Calculated properties

triclinic Hg6TeSe5 (P1), using the Cd6TeSe5 cell parameters
functional: HSE12s
computed smallest direct gap: 1.014 eV

β-iron disilicide, (100) plane strained biaxially by +1.5%
functional: PBEsol0
computed smallest direct gap: 2.466 eV
energy relative to the unstrained cell: 8.560 meV/atom
mean in-plane stress, positive in tension: 7.551 GPa
lab value: FeSi2 (β, Cmce): smallest direct gap 0.87 eV (single crystal, 300 K, p-type, from fit to temperature dependence, optical absorption)

hexagonal Na3Ba3As2Bi (P-62m)
functional: DD-r2SCANH
computed smallest direct gap: 1.582 eV

monoclinic YNaGe2S4 (P2/m)
functional: r2SCAN50
computed smallest direct gap: 3.881 eV

monoclinic Li2CdSiS2Se2 (Cc), +1.5% equibiaxial strain in (001), other strain components zero
functional: HSE06
computed smallest direct gap: 2.903 eV

rhombohedral ordered Mg0.25Hg0.75S (R3m), (0001) plane strained biaxially by +0.8%
functional: HSE06
computed smallest direct gap: 0.928 eV
energy relative to the unstrained cell: 1.033 meV/atom
mean in-plane stress, positive in tension: 0.823 GPa

rhombohedral AlSCl (R3m), uniaxially strained by -0.8% along [11-20]
functional: rev-vdW-DF2
computed smallest direct gap: 3.778 eV

orthorhombic Ca4TeSF4 (Cmmm), uniaxially strained by +1.2% along [010]
functional: HSE06
computed smallest direct gap: 3.595 eV
median energy of the optical transitions: 6.783 eV

orthorhombic Y2TaN3O (Immm), under 10 GPa pressure
functional: N12-SX
computed smallest direct gap: 1.237 eV

trigonal ordered In0.875Ga0.125Se0.5S0.5 (P3m1), (0001) plane strained biaxially by +3%
functional: HSE06+D3(BJ)
computed smallest direct gap: 0.882 eV

Fe2Si8As3P5 (P1), P1 order with 58% unlike pairs
functional: HSE06
computed smallest direct gap: 1.986 eV

CdI2-type SiS2 (P-3m1), +2.25% shear strain between [0001] and [1-100]
functional: rev-vdW-DF2
computed smallest direct gap: 1.905 eV

TlF (Pbcm)
functional: HSE06
computed smallest direct gap: 3.861 eV

tetragonal ordered Sr0.5Ca0.5ZrO3 (I-42m)
functional: PBE0@PBE
computed smallest direct gap: 6.404 eV

AlSiO3 (P-31m), -2% uniaxial strain along [1-100]
functional: SCAN
computed smallest direct gap: 6.206 eV

monoclinic Al2In4SbPAs4 (Cm)
functional: DD-RSH-CAM+SOC
computed smallest direct gap: 0.857 eV

cubic RhBiSe (P2_13)
functional: B3PW91
computed smallest direct gap: 1.638 eV
median energy of the optical transitions: 3.105 eV

CdZnS2 (P3m1), +2% biaxial strain in the (0001) plane, other dimensions held
functional: PBE0@PBE
computed smallest direct gap: 3.083 eV

monoclinic K2SrCd2Te4 (C2/m)
functional: r2SCANh
computed smallest direct gap: 2.275 eV

monoclinic BaSeP2O8 (C2/m)
functional: HSE06
computed smallest direct gap: 4.550 eV

rhombohedral Mg3Sn2S2Te3 (R3m)
functional: HSE06
computed smallest direct gap: 1.066 eV

cubic KBaP (F-43m)
functional: LAK
computed smallest direct gap: 1.738 eV

orthorhombic ordered In0.6Al0.4P0.6Sb0.4 (Imm2)
functional: r2SCAN
computed smallest direct gap: 0.891 eV

orthorhombic BiSbO2Se (Cmmm)
functional: HSE06
computed smallest direct gap: 1.701 eV

AgZnInTe3 (Cm)
functional: LMBJ
computed smallest direct gap: 0.909 eV

Kr (Fm-3m), at 2 GPa
functional: HSE06+D3
computed smallest direct gap: 8.852 eV
lab value: Kr (solid, Fm-3m) at ambient pressure: band gap 11.6 eV (single crystal)

orthorhombic Cs2UO4 (cesium uranate) (Cmmm), uniaxially strained by +3% along [100]
functional: DD-r2SCANH
computed smallest direct gap: 5.972 eV

CdHg2Zn2Te5 (R3m)
functional: r2SCAN
computed smallest direct gap: 0.410 eV

monoclinic La2C2As4ClF (Pm)
functional: HSE06
computed smallest direct gap: 1.543 eV

stibnite antimony sulfide (Pnma)
functional: HSE06+D3(BJ)
computed smallest direct gap: 1.980 eV
lab value: smallest direct gap 1.72 eV (single crystal, optical absorption)

Ag2CO3 (P21/m), +2% uniaxial strain along [001], other dimensions held
functional: HSE06
computed smallest direct gap: 2.868 eV

orthorhombic Nb2O5 (niobium(V) oxide) (Pmma), +2% equibiaxial strain in (001), other strain components zero
functional: vdW-DF-C09
computed smallest direct gap: 1.770 eV
lab value: unstrained Nb2O5 (orthorhombic, Pbam): band gap 3.5 eV